Simulation summary

methylated amorphous SiO2 (a model of SiOCH), with 2.8 Si-CH3 and 1.4 OH per nm², reaction O-H* + Ru(chd)(CO)3 → O-Ru(CO)3(chd·H)* (Ru(chd)(CO)3 = tricarbonyl(1,3-cyclohexadiene)ruthenium) at a full inhibitor layer of acetic acid (bound by AcOH + OH* → C2H3O2* + H2O; 0.7 per nm²), 1.45 nm² cell by r2SCAN+rVV10 (remark: not checked against measurements; a higher saddle may lie on the way; an unconfirmed saddle; one patch of a glass that a learned potential made; the slab may have a lower form) => transition-state energy (relative to the separated reactants) 2.26 eV, activation barrier (from the adsorbed state) 2.84 eV, shift of the transition-state energy by the inhibitor (inhibited less uninhibited surface, each at its best site) 1.64 eV